Computed values

[DFT (PBEsol)] Mo3Si4 [No. 139]: V/N = 14 Å3/atom
[HSE06 hybrid DFT] Y2PdGa [No. 225] (remark: doubtful: it includes the strain energy of another functional's geometry): formation enthalpy = -0.8 eV atom⁻¹
[r2SCAN+D3(BJ)-ATM] Mg5Bi(10-10) surface [No. 155], d_slab = 6.4 Å (remark: doubtful): electronic DOS in a window of about ±0.2 eV centered on the Fermi energy = 0.356 states/eV per atom
[r2SCAN meta-GGA] Cs2HfBr5I [No. 107]: cell parameter a = 7.888 Å, lattice parameter c = 11.11 Å, theoretical density = 4.665 g/cm3, avg. NN distance r_NN = 2.931 Å, ⟨d_NN⟩ for Br = 2.607 Å
[HISS] HfTi2Si2 [P4/mbm], neutral Hf-on-Ti antisite, 30-atom cell: electronic DOS in a window of about ±0.4 eV centered on the Fermi energy = 0.493 states/eV per atom
[HSEsol] TiNb3C3 [R3m], (11-20) surface, 4.6 Å film (remark: doubtful: the k-mesh, or the interpolation on it, may be too coarse): electronic DOS in a window of about ±0.2 eV centered on the Fermi energy = 0.413 states/eV per atom
[PET-OMat-S (machine-learned potential)] Ca2Cr3O8(110) surface [No. 12], d_slab = 10.2 Å: E_surf = 0.8 J/m^2
[DFT-LDA] MoGeSi [No. 123] (remark: doubtful: it includes the strain energy of another functional's geometry): formation enthalpy = -0.4 eV atom⁻¹
[r2SCAN meta-GGA] TiCo4Ge6 [No. 121]: calculated band gap = 0.0 eV
[MACE-MPA-0 (machine-learned potential)] Hf3Co4Si4 [No. 71], neutral antisite cobalt on the hafnium sublattice (6-fold site), 33-atom supercell, referenced to the pure elements: formation enthalpy = 3.2 eV
[N12-SX] Sr2HfTe4 [Pbam], (010) surface, 13.1 Å film: ionization potential = 4.7 eV
[HSE06+D3] MoSSe [Pnnm], sheet, 3 layers: conduction band minimum below the vacuum level = 3.9 eV
[HSE06 hybrid DFT] Ni2SiO4 [No. 227], phosphorus at the silicon position, 1 out of 8: calculated widest gap in the density of states around E_F = 4.082 eV, calculated ε(lowest unoccupied) − ε(highest occupied) = 0.000 eV, net magnetic moment of the simulation cell (spin only) = 31 μ_B, maximum atom-resolved spin moment = 1.714 μ_B
[DFT (PBEsol)] BaSrCdPBi(100) surface [No. 36], d_slab = 9.2 Å: conduction band minimum below the vacuum level = 3.0 eV
[MACE-MPA-0 (machine-learned potential)] Zr5Se5O3 [No. 8] (remark: doubtful: the cell and its end members may not have kept one structure): energy relative to the composition-weighted average of Zr5O8 and Zr5Se8 in their R-3m forms = 15.81 meV per atom
[PBEsol+U] dreyerite (BiVO4), tungsten at the vanadium position, 25% W-doped: net magnetic moment of the simulation cell (spin only) = 1 μ_B, maximum atom-resolved spin moment = 0.570 μ_B
[MS-PBEl] Ni4AuGa3 [No. 123], neutral gold-site vacancy, 32-atom supercell, referenced to the pure elements (remark: doubtful: it includes the strain energy of another functional's geometry): formation enthalpy = 1.4 eV
[MS-PBEl] MnPt2Al4 [R-3m], neutral Mn-on-Al antisite (11-fold site), 28-atom cell: electronic DOS in a window of about ±0.4 eV centered on the Fermi energy = 0.394 states/eV per atom, spin polarisation in the vicinity of the Fermi level = -16.35 %, net magnetic moment of the simulation cell (spin only) = 18.11 μ_B, maximum atom-resolved spin moment = 3.969 μ_B
[HSE06 hybrid DFT] SrCaSi4 [No. 164], scandium at the calcium position, 1 out of 4: electronic DOS in a window of about ±0.4 eV centered on the Fermi energy = 0.165 states/eV per atom
[r2SCAN meta-GGA] Ca2NiSi3 [P-62m]: electronic DOS in a window of about ±0.4 eV centered on the Fermi energy = 0.322 states/eV per atom
[PBEsol+DMFT] VPtS2Se2 [No. 12], freestanding sheet, 2-layer stack: calculated band gap = 0.0 eV
[r2SCAN meta-GGA] RbScO2 [No. 122], yttrium at the scandium position, 1 out of 8: cell parameter a = 6.003 Å, lattice parameter c = 8.597 Å, avg. dopant–NN distance (4 neighbors) = 2.128 Å, relative change in volume per atom = 1.850 %
[HSE06+D3(BJ)] TaGeTe4 [No. 36]: calculated band gap = 0.0 eV
[PET-OMAD-S (machine-learned potential)] Na3LuCl6 [R-3], (11-20) surface, 14.0 Å film: E_surf = 0.2 J/m^2
[r2SCAN meta-GGA] TaCo2Ni [I-4m2], (100) surface, 7.2 Å film: net magnetization = 0.7 Bohr magnetons per atom
[r2SCAN meta-GGA] wurtzite InN [P63mc], neutral N vacancy, 36-atom cell: mean radial shift ⟨Δr⟩ of the defect's first neighbours (negative if inward) = -0.048 Å, maximum change in position of a host atom = 0.048 Å
[r2SCAN meta-GGA] monoclinic FeAsO4 [P21/c], Ni substituting for Fe, 1 in 8 (remark: not the ground state): cell parameter a = 5.005 Å, lattice parameter b = 8.118 Å, lattice parameter c = 7.946 Å, avg. dopant–NN distance (5 neighbors) = 1.909 Å, relative change in volume per atom = -1.328 %
[PBEsol+SOC] Fe13CoIr2 [No. 123]: calculated band gap = 0.0 eV
[DFT (PBEsol)] Y3PS2(11-20) surface [No. 164], d_slab = 5.8 Å: calculated band gap = 0.0 eV
[HSE06 hybrid DFT] Ni6Zn2C [Fm-3m], (111) surface, 12.5 Å film: calculated band gap = 0.0 eV
[mTASK] Se [Pm-3m]: electronic DOS in a window of about ±0.4 eV centered on the Fermi energy = 0.451 states/eV per atom
[LAK] PtPdGe2 [No. 31]: electronic DOS in a window of about ±0.4 eV centered on the Fermi energy = 0.260 states/eV per atom